DFT results

TASK run on orthorhombic RuAl₂ (Pnma) finished: density of states within about 0.4 eV of the Fermi level = 0.335 states/eV per atom
r²SCAN run on rhombohedral Ta₂NbW₃ (R-3m) finished: density of states within about 0.4 eV of the Fermi level = 0.598 states/eV per atom
LDA run on orthorhombic Ca₂Ga₄SnGe (Cmmm) finished: density of states within about 0.4 eV of the Fermi level = 0.443 states/eV per atom
SCAN+rVV10 run on RuIrNi4Al2C (P4mm), 1 + 1 superlattice finished: density of states within about 0.4 eV of the Fermi level = 0.588 states/eV per atom
r²SCAN run on cubic W₆SnPb (F4₁32), superlattice with a 2 + 2 repeat finished: density of states within about 0.4 eV of the Fermi level = 0.492 states/eV per atom
HLE17 run on cubic MgZrCo₄ (F-43m) finished: density of states within about 0.4 eV of the Fermi level = 0.821 states/eV per atom, spin polarisation near the Fermi level = -54.69 %, largest spin moment on one atom = 1.278 μB
OFR2 run on orthorhombic UCo₂Ni₂Sn (Imm2), superlattice with a 1 + 1 repeat finished: density of states within about 0.4 eV of the Fermi level = 1.511 states/eV per atom
r²SCAN run on Ta4MoWFe2 (P4/mmm), 2 + 2 superlattice finished: density of states within about 0.4 eV of the Fermi level = 0.694 states/eV per atom, spin polarisation near the Fermi level = 17.20 %
v2-sregTM run on B2 IrAl (Pm-3m) finished: density of states within about 0.4 eV of the Fermi level = 0.326 states/eV per atom
WC run on TaTeSe3 (Ama2) finished: density of states within about 0.4 eV of the Fermi level = 0.320 states/eV per atom
PBEsol run on tetragonal Zr₄RhFe (I422) finished: density of states within about 0.4 eV of the Fermi level = 1.169 states/eV per atom
LAK run on Zr2Ti2Mn3Rh (P4mm), 2 + 2 superlattice (remark: doubtful) finished: density of states within about 0.4 eV of the Fermi level = 0.801 states/eV per atom, spin polarisation near the Fermi level = -35.53 %, largest spin moment on one atom = 3.645 μB
r²SCAN run on V10PtRh (Pmmm), 1 + 1 superlattice finished: density of states within about 0.4 eV of the Fermi level = 0.798 states/eV per atom
SCAN run on antiperovskite Sc3InN (Pm-3m) finished: density of states within about 0.4 eV of the Fermi level = 0.457 states/eV per atom
r2SCAN+SOC run on rhombohedral V₃Mo₃Si₂ (R-3), superlattice with a 2 + 2 repeat finished: density of states within about 0.4 eV of the Fermi level = 0.470 states/eV per atom
PBEsol run on Hf4V (C2/m) finished: density of states within about 0.4 eV of the Fermi level = 1.161 states/eV per atom, spin polarisation near the Fermi level = -11.69 %, largest spin moment on one atom = 1.164 μB
r²SCAN run on rhombohedral SrNiAu₂ (R3m) (remark: doubtful: the average over energy may be far from the value at the Fermi level itself, and can even change the other way) finished: density of states within about 0.4 eV of the Fermi level = 0.585 states/eV per atom
r²SCAN run on trigonal InCu₅ (P-3m1) finished: density of states within about 0.4 eV of the Fermi level = 0.294 states/eV per atom
r²SCAN run on trigonal Ag₂AuIn (P3m1) finished: density of states within about 0.4 eV of the Fermi level = 0.241 states/eV per atom
r²SCAN run on orthorhombic Fe₄CoIr₇ (Cmmm) (remark: not the ground state) finished: density of states within about 0.4 eV of the Fermi level = 1.002 states/eV per atom, spin polarisation near the Fermi level = -8.50 %, largest spin moment on one atom = 3.104 μB
HSE06 run on triclinic Fe₃CuBi₂Sb₂Te₄ (P1), superlattice with a 2 + 2 repeat (remark: not the ground state) finished: density of states within about 0.4 eV of the Fermi level = 0.111 states/eV per atom, spin polarisation near the Fermi level = -43.50 %, largest spin moment on one atom = 2.971 μB
SCAN+rVV10 run on monoclinic TiSnSe₂S₂ (Cm), superlattice with a 1 + 1 repeat finished: density of states within about 0.4 eV of the Fermi level = 0.230 states/eV per atom
r²SCAN run on orthorhombic La₂Ce₂Au₃Ga (Pmm2), superlattice with a 1 + 1 repeat finished: density of states within about 0.4 eV of the Fermi level = 1.075 states/eV per atom, spin polarisation near the Fermi level = 29.23 %, largest spin moment on one atom = 1.052 μB
HSE06 run on orthorhombic ScTiAu₂ (Pmm2), superlattice with a 1 + 1 repeat finished: density of states within about 0.4 eV of the Fermi level = 0.450 states/eV per atom, spin polarisation near the Fermi level = -12.18 %, shear modulus (Hill average) = 25.80 GPa, Young's modulus (Hill average) = 72.19 GPa, highest zone-centre vibration of the computed cell = 218.3 cm⁻¹, largest spin moment on one atom = 0.907 μB